DFT results

Calculations on a Ga-on-Hf substitution in ordered Hf0.5Zr0.5O2 (No. 7) (polar orthorhombic phase, Hf and Zr in alternate (001) planes, charge 0, spin 1/2, about C1 symmetry, nucleus: Zr with 7 O at 2.01 to 2.36 Å, 2.36 Å from the atom with the most spin) with DD-PBE0 on HSE06 geometries (remark: a lower, rearranged state exists; the isotropic part lacks core polarization) yield an axial hyperfine parameter b of ⁹¹Zr (defined by A∥ = a + 2b) of 0.27 MHz. With DD-PBE0 on HSE06 geometries, we obtain for a N interstitial in monoclinic zirconia (No. 14) (charge +2, spin 1/2, about C1 symmetry, nucleus: Zr with 7 O at 2.02 to 2.26 Å and 1 N at 2.61 Å, 2.61 Å from the atom with the most spin) (remark: the isotropic part lacks core polarization) an axial hyperfine parameter b of ⁹¹Zr (defined by A∥ = a + 2b) of -0.99 MHz.